First-principles data

We ran ωB97M-V//r²SCAN+rVV10 on the reaction [C6H5O]* + MoO2Cl2 → Cl* + [C6H5O]MoO2Cl at a full inhibitor layer of phenol (bound by phenol + OH* → C6H5O* + H2O; 4.1 per nm²), less one molecule per cell, on OH-terminated amorphous SiO2 (4.1 OH nm⁻²) (simulation cell cross-section 1.45 nm²) (remark: not checked against measurements; one patch of a glass that a learned potential made; the slab has a lower form) and found that its ETS relative to the separated reactants is 1.22 eV, its Ea from the adsorbed state is 1.82 eV, its E(adsorbed products) − E(separated reactants) is 0.28 eV and its net reaction energy with reactants and products at infinite separation is 0.92 eV.

We ran r²SCAN+rVV10 on the reaction Ru(acac)2(CO)* + H2 → RuH(acac)(CO)* + Hacac on amorphous TiO2 with 4.1 OH per nm², carrying the product of Ru(acac)2(CO)2 → Ru(acac)2(CO)* + CO (simulation cell cross-section 1.46 nm²) (remark: not checked against measurements; one patch of a glass that a learned potential made) and found that its Ea from the adsorbed state is 0.88 eV, its ETS relative to the separated reactants is 0.79 eV, its E(adsorbed products) − E(separated reactants) is 0.75 eV, its net reaction energy with reactants and products at infinite separation is 1.32 eV and its gaseous product desorption energy is 0.56 eV.

We ran transition-state theory on rev-vdW-DF2//r²SCAN+rVV10 on the reaction HfCl4 → HfCl3* + Cl* at a full inhibitor layer of FC6H4NH2 (bound by FC6H4NH2 + OH* → C6H5NF* + H2O; 3.3 per nm²) on OH-terminated amorphous HfO2 (6.7 OH nm⁻²) (lateral cell area 1.19 nm², under 10 Pa of gas) (remark: not checked against measurements; from a constrained structure, not a true saddle; one patch of a glass that a learned potential made; the top may be a constrained point on the way into the layer; the top of the way in, as none of the reaction's own was located; with estimated vibrations) and found that its lg(k/s⁻¹) for the reaction starting from the adsorbed state, 250 °C is 3.4.

We ran transition-state theory on optB88-vdW//r²SCAN+rVV10 on tricarbonyl(trimethylenemethane)ruthenium adsorbed on a full inhibitor layer of diethyl disulfide (bound by Et2S2 → 2 C2H5S*; 2.5 per nm²) on Ru (0001), bare (lateral cell area 1.57 nm², under 10 Pa of gas) (remark: not checked against measurements; with estimated vibrations) and found that its log10 θeq of the intact molecule at 250 °C, neglecting reactions is -9.6.

We ran transition-state theory on HSE06-D3(BJ)//r²SCAN+rVV10 on the reaction Mo(cht)(CO)2* + H2 → Mo(cht)(CO)2(H2) (which leaves the surface) on β-Si3N4(0001) with 6.0 OH and 6.0 NH per nm², carrying the product of Mo(cht)(CO)3 → Mo(cht)(CO)2* + CO (1.50 nm² cell, gas at 10 Pa) (remark: not checked against measurements; the precursor's own reaction is doubtful; the slab has a lower form) and found that its log10 of the net turnover frequency in s⁻¹ at 150 °C, neglecting competing reactions is -3.8, its log10 of the net turnover frequency in s⁻¹ at 250 °C, neglecting competing reactions is -2.4, its log10 of the net turnover frequency in s⁻¹ at 350 °C, neglecting competing reactions is -1.4 and its log10 of the net turnover frequency in s⁻¹ at 450 °C, neglecting competing reactions is -0.6.

We ran transition-state theory on r²SCAN+rVV10 on (tert-butylimido)tris(dimethylamido)tantalum adsorbed on a full inhibitor layer of butanethiol (bound by BuSH → C4H9S* + ½ H2; 5.9 per nm²) on Mo (110), bare (lateral cell area 1.54 nm², under 10 Pa of gas) (remark: not checked against measurements; with estimated vibrations) and found that its log10 θeq of the intact molecule at 250 °C, neglecting reactions is -10.5.

We ran HSE06-D3(BJ)//r²SCAN+rVV10 on the reaction Ge-H* + PH2(tBu) → Ge-tBu* + PH3 (PH2(tBu) = (tert-butyl)phosphine) on H-passivated Ge(100)-2×1 with each dimer atom bonded to one H (simulation cell cross-section 1.28 nm²) (remark: r2SCAN+rVV10 missed its lab check on barriers; from a constrained structure, not a true saddle) and found that its Ea from the adsorbed state is 2.13 eV and its ETS relative to the separated reactants is 1.66 eV.

When the reaction Ru(dmbd)(CO)2* + H2 → Ru(dmbd)(CO)(H2)* + CO on Si(100)-(2×1), with one H on each dimer atom, carrying the product of Ru(dmbd)(CO)3 → Ru(dmbd)(CO)2* + CO (lateral cell area 1.18 nm², under 10 Pa of gas) is calculated with transition-state theory on optB88-vdW//r²SCAN+rVV10 (remark: not checked against measurements; other bonds change too), the lg(k/s⁻¹) for the reaction starting from the adsorbed state, 250 °C is -5.6.

When the reaction HfCl4 → HfCl3* + Cl* at a full inhibitor layer of (dimethylamino)trimethylsilane (bound by SiMe3(NMe2) → SiC5H14N* + ½ H2; 2.0 per nm²), less one molecule per cell, on β-Mo2N-type W2N(001), tetragonal, bare (simulation cell cross-section 1.46 nm²) is calculated with optB88-vdW//r²SCAN+rVV10 (remark: not checked against measurements; its electronic state is in doubt; the slab has a lower form), the ETS relative to the separated reactants is -2.80 eV, the Ea from the adsorbed state is 0.34 eV, the ΔETS, inhibited minus uninhibited surface, each at its best site is 0.35 eV and the E(adsorbed products) − E(separated reactants) is -2.88 eV.

When the reaction Mo(CO)6 → Mo(CO)5* + CO* at a full inhibitor layer of aniline (bound by aniline → C6H6N* + ½ H2; 2.7 per nm²) on W (110), bare (simulation cell cross-section 1.48 nm²) is calculated with r²SCAN+rVV10 (remark: not checked against measurements; the top may be a constrained point on the way into the layer), the ETS relative to the separated reactants is -0.12 eV and the ΔETS, inhibited minus uninhibited surface, each at its best site is 5.48 eV.

When the reaction MoF6 → MoF5* + F* (with one of the surface's O pulled off it and onto the Mo) on OH-terminated amorphous InGaZnO4 (6.9 OH nm⁻²) (lateral cell area 1.16 nm², under 10 Pa of gas) is calculated with transition-state theory on HSE06-D3(BJ)//r²SCAN+rVV10 (remark: r2SCAN+rVV10 missed its lab check on sticking probabilities; a lower, reacted state exists; an approximate top, which may be no true saddle; includes a rearrangement of the surface; one patch of a glass that a learned potential made; other bonds change too; the product can fall back, so it assumes a further step that takes 1 s; the saddle covers only part of the step; the saddle may be that of another motion; the slab has a lower form; with estimated vibrations), the log10 of the net turnover frequency in s⁻¹ at 150 °C, neglecting competing reactions is 4.2, the log10 of the net turnover frequency in s⁻¹ at 250 °C, neglecting competing reactions is 4.0, the log10 of the net turnover frequency in s⁻¹ at 350 °C, neglecting competing reactions is 3.7 and the log10 of the net turnover frequency in s⁻¹ at 450 °C, neglecting competing reactions is 3.4.

We ran r²SCAN+rVV10 on the reaction Ru(acac)2(CO)2 → Ru(acac)(CO)2* + acac* (Ru(acac)2(CO)2 = bis(acetylacetonato)dicarbonylruthenium) on Cu (111), bare (simulation cell cross-section 1.48 nm²) (remark: not checked against measurements) and found that its annealed-surface reaction energy, separated reactants to adsorbed products is -2.13 eV.

When H2 adsorbed on a full inhibitor layer of iodoethane (bound by EtI → C2H5* + I*; 1.7 per nm²) on TiN (100), bare (simulation cell cross-section 1.78 nm²) is calculated with r²SCAN+rVV10 (remark: this method missed its lab check on layers' densities and losses), the E_ads of the molecule (negative = bound) is -0.29 eV.

We ran r²SCAN+rVV10 on the reaction Ge-H* + MoF6 → Ge-MoF5* + HF on Si0.5Ge0.5(100)-(2×1), with one H on each dimer atom (1.22 nm² cell) (remark: one random arrangement of the alloy) and found that its dTS(H–F) of the bond formed in the reaction is 1.24 angstrom, its dTS(Mo–Ge) of the bond formed in the reaction is 3.10 angstrom, its dTS(Ge–H) of the bond cleaved in the reaction is 1.78 angstrom and its lower bound on the magnitude of the imaginary vibrational frequency at the transition state is 896 cm^-1.

When the reaction [C4H9O3P]* + HfCl4 → Cl* + [C4H9O3P]HfCl3* at a full inhibitor layer of butylphosphonic acid (bound by BuPO3H2 → PC4H10O3* + H*; 2.8 per nm²), less one molecule per cell, on wurtzite-type CoO(0001) surface with a bridging OH coverage of 5.7 nm⁻² (model of the native oxide of Co) (simulation cell cross-section 1.40 nm²) is calculated with rev-vdW-DF2//r²SCAN+rVV10 (remark: not checked against measurements; from a constrained structure, not a true saddle; this method nearly closes the oxide's gap), the ETS relative to the separated reactants is -1.58 eV and the Ea from the adsorbed state is 1.08 eV.

We ran rev-vdW-DF2//r²SCAN+rVV10 on the reaction Ru(chd)(CO)3 → Ru(CO)3* + chd* (Ru(chd)(CO)3 = tricarbonyl(1,3-cyclohexadiene)ruthenium) on OH-terminated disordered RuO2 layer on Ru(0001) at 3.8 OH/nm², modelling native ruthenium oxide (simulation cell cross-section 1.57 nm²) (remark: not checked against measurements; its electronic state is in doubt; one patch of a glass that a learned potential made) and found that its E(adsorbed products) − E(separated reactants) is -0.48 eV.

We ran HSE06-D3(BJ)//r²SCAN+rVV10 on the reaction RuCp2 → Ru(C5H5)* + C5H5* (RuCp2 = bis(cyclopentadienyl)ruthenium) on bare noncrystalline Al2O3 (simulation cell cross-section 1.11 nm²) (remark: not checked against measurements; one patch of a glass that a learned potential made) and found that its E(adsorbed products) − E(separated reactants) is 0.19 eV.

We ran rev-vdW-DF2//r²SCAN+rVV10 on HfCl4 adsorbed on a full inhibitor layer of aniline (bound by aniline → aniline*; 1.3 per nm²), less one molecule per cell, on Ir (111), bare (simulation cell cross-section 1.59 nm²) (remark: not checked against measurements; a better pose may have been missed) and found that its E_ads of the molecule (negative = bound) is -1.98 eV.

We ran r²SCAN+rVV10 on MoOCl4 adsorbed on hydroxylated rutile SnO2(110) (4.7 terminal and 4.7 bridging OH per nm²) (simulation cell cross-section 1.29 nm²) (remark: a lower, reacted state exists; includes a surface proton's move; sensitive to the slab's thickness) and found that its closest Mo···O contact, Mo of the molecule to O of the surface is 1.81 angstrom, its closest Cl···H contact, Cl of the molecule to H of the surface is 2.02 angstrom, its closest O···H contact, O of the molecule to H of the surface is 1.70 angstrom, its max. Δd/d0 of the molecule's Mo-Cl bonds on adsorption is 13 % and its net Bader charge of the adsorbed molecule is -0.46 e.

When the reaction Mo(PhEt)2 → Mo(PhEt)* + PhEt (Mo(PhEt)2 = bis(ethylbenzene)molybdenum) on amorphous WO3 with 4.1 OH per nm² (a model of tungsten's native oxide) (1.46 nm² cell, gas at 10 Pa) is calculated with transition-state theory on optB88-vdW//r²SCAN+rVV10 (remark: r2SCAN+rVV10 missed its lab check on sticking probabilities; a lower path may exist; an upper limit; from a constrained structure, not a true saddle; its electronic state is in doubt; one patch of a glass that a learned potential made; with estimated vibrations), the log10 of the reactive sticking probability at 250 °C is -0.1.

When the reaction Ru(acac)3 → Ru(acac)2* + acac* (Ru(acac)3 = tris(acetylacetonato)ruthenium) on Pt (111), bare (lateral cell area 1.67 nm², under 10 Pa of gas) is calculated with transition-state theory on rev-vdW-DF2//r²SCAN+rVV10 (remark: this method missed its lab check on sticking probabilities; a higher saddle may lie on the way; a structure isn't fully relaxed; its electronic state is in doubt; the adsorbed molecule has a nearly broken bond; the product can fall back, so it assumes a further step that takes 1 s; the saddle may be that of another motion), the log10 of the net turnover frequency in s⁻¹ at 150 °C, neglecting competing reactions is -1.8, the log10 of the net turnover frequency in s⁻¹ at 250 °C, neglecting competing reactions is -1.4, the log10 of the net turnover frequency in s⁻¹ at 350 °C, neglecting competing reactions is -1.3 and the log10 of the net turnover frequency in s⁻¹ at 450 °C, neglecting competing reactions is -3.1.

We ran transition-state theory on HSE06-D3(BJ)//r²SCAN+rVV10 on the reaction MoCl5 → MoCl4* + Cl* at a full inhibitor layer of bis(dimethylamino)dimethylsilane (bound by SiMe2(NMe2)2 + H* → SiC4H12N* + C2H7N; 2.0 per nm²) on amorphous MoO3 with an OH density of 4.1 nm⁻², as a model of native Mo oxide (lateral cell area 1.46 nm², under 10 Pa of gas) (remark: not checked against measurements; a structure isn't fully relaxed; an unconfirmed saddle; its electronic state is in doubt; one patch of a glass that a learned potential made; with estimated vibrations) and found that its lg(k/s⁻¹) for the reaction starting from the adsorbed state, 400 °C is 9.8.

When the reaction MoO2Cl2 → MoO2Cl* + Cl* at a full inhibitor layer of aniline (bound by aniline → C6H6N* + ½ H2; 3.9 per nm²) on bare c-TaN(100) (distorted) (lateral cell area 1.54 nm², under 10 Pa of gas) is calculated with transition-state theory on rev-vdW-DF2//r²SCAN+rVV10 (remark: not checked against measurements; a surface atom is drawn up, over an unknown barrier; from a constrained structure, not a true saddle; its electronic state is in doubt; the adsorbed precursor is ionized, so this holds only at about one per cell; the ideal slab's distortion is peculiar to this cell; the top may be a constrained point on the way into the layer; with estimated vibrations), the lg(k/s⁻¹) for the reaction starting from the adsorbed state, 400 °C is 5.6.

We ran r²SCAN+rVV10 on the reaction O-H* + MoCl5 → O-MoCl4* + HCl on hydroxyl-covered hexagonal La2O3(0001) (OH coverage 10.0 nm⁻²) (simulation cell cross-section 1.20 nm²) (remark: the slab has a lower form; the surface has many forms, and lower ones may exist) and found that its r(Mo–O) for the bond formed, product structure is 1.68 angstrom.

We ran rev-vdW-DF2//r²SCAN+rVV10 on the reaction O-H* + Mo(PhEt)2 → O-Mo(PhEt)(PhEt·H)* (Mo(PhEt)2 = bis(ethylbenzene)molybdenum) on amorphous Si2N2O with surface coverages of 1.7 nm⁻² for NH2, 3.4 nm⁻² for OH and 3.4 nm⁻² for NH (simulation cell cross-section 1.18 nm²) (remark: not checked against measurements; its edge-sharing tetrahedra may be unusually reactive; one patch of a glass that a learned potential made; the slab has a lower form) and found that its E(adsorbed products) − E(separated reactants) is -0.07 eV.

We ran HSE06-D3(BJ)//r²SCAN+rVV10 on the reaction Si(nPr)(OMe)3 → Si(nPr)(OMe)2* + OMe* (with one of the surface's OH pulled off it and onto the Si in the product's settled form, so that the unit has no bond to the surface; Si(nPr)(OMe)3 = trimethoxy(propyl)silane) on Cu2O(100) slab with 5.6 bridge-bonded OH per nm² (native Cu oxide model) (simulation cell cross-section 1.43 nm²) (remark: r2SCAN+rVV10 missed its lab check on barriers; a lower path may exist) and found that its Ea from the adsorbed state is 1.30 eV and its ETS relative to the separated reactants is 0.11 eV.